compound  symmetry  system  theory  result
monoclinic YInSe$_{3}$  P2$_{1}$/m  -  DFT (r2SCAN)  formation energy -1.42 eV per atom
Sr3Bi2  R-3c  neutral Xe interstitial, 30-atom cell  DSH  theoretical widest gap near the Fermi level 1.016 eV; theoretical gap between filled and empty levels 1.016 eV
monoclinic In$_{4}$Al$_{3}$P$_{2}$As$_{5}$  Cm  -  SOGGA  theoretical widest gap near the Fermi level 0.486 eV; theoretical gap between filled and empty levels 0.486 eV
rhombohedral Fe$_{2}$TlSnO$_{6}$  R3  Co$_{\mathrm{Fe}}$ (site 2 of 2), site fraction 1/8  PBEsol+DMFT  largest lasting moment of a d shell in the paramagnet 4.748 μB; largest instantaneous moment of a d shell 4.772 μB